DFT results

gas-phase dissociative electron attachment e⁻ + SiCl2(PMe3) → SiCl(PMe3) + Cl⁻ by CCSD(T)//ωB97X-D3(BJ) (remark: not checked against measurements) => thermochemical threshold energy at 0 K 0.66 eV
the reaction RhH(CO)4(g) + 2 O2(g) → Rh(s) + 4 CO2(g) + 1/2 H2(g) by rev-vdW-DF2 (remark: this method missed its lab check, putting depositions too far uphill) => electronic reaction energy -10.49 eV, reaction free energy with each gas at 1 bar (200 °C) -10.83 eV, reaction free energy with each gas at 1 bar (300 °C) -10.92 eV, reaction free energy with each gas at 1 bar (400 °C) -11.01 eV
ZnInGaO4 (R3m), Be on In's site by r²SCAN with HSE06 band edges (remark: this method missed its lab check) => lowest stable charge -1 e
Si(100)-(2×1), with one Cl on each dimer atom, etch step (*Si)2(*SiCl)CCl + HCl(g) → (*Si)(*SiCl)CHCl + *SiCl (HCl breaking the C-Si back bond; C in place of the reacting Si atom), 1.18 nm² cell by transition-state theory on HSE06-D3(BJ)//r²SCAN+rVV10 (remark: r2SCAN+rVV10 missed its lab check on barriers; a higher saddle may lie on the way) => log10 of the rate of crossing the barrier in s⁻¹ (from the gas at 1 Torr, per free site, 25 °C) -27.3, log10 of the rate of crossing the barrier in s⁻¹ (from the gas at 1 Torr, per free site, 250 °C) -14.5, log10 of the rate of crossing the barrier in s⁻¹ (from the gas at 1 Torr, per free site, 600 °C) -7.5, log10 of the rate constant of crossing the barrier in s⁻¹ (from the adsorbed state, 25 °C) -21.4, log10 of the rate constant of crossing the barrier in s⁻¹ (from the adsorbed state, 250 °C) -7.6